Calculated properties

Q: What does GGA-PBEsol give for a cluster of 4 tungsten atoms on the (0001) face of α-Al2O3 fluorinated with 15.3 bridging fluorine atoms per square nanometer (no reaction with the surface) (remark: the same calculation in r2SCAN+rVV10 missed its lab check; the flat form isn't level)?
A: The energy of the heaped or upright form less the flat-lying form is -0.17 eV.

Task: estimate the RPBE result for a 4-atom W cluster on bare TiC(100) (unreacted with the surface) (remark: the same calculation in r2SCAN+rVV10 missed its lab check).
Answer: energy of the heaped or upright form less the flat-lying form 2.66 eV

Q: What does r2SCAN+rVV10 give for Co_6 cluster on the clean RuO2(110) surface (no reaction with the surface) (remark: this method missed its lab check; the slab's magnetism may be an artefact)?
A: The energy of the heaped or upright form less the flat-lying form is 0.51 eV.

Q: What does GGA-PBEsol give for Re_3 on single-layer WSe2 (no reaction with the surface) (remark: the same calculation in r2SCAN+rVV10 missed its lab check; rests on an intact structure that is metastable against reacting with the surface; the flat form may be barely stable, or a saddle)?
A: The energy of the heaped or upright form less the flat-lying form is -1.21 eV.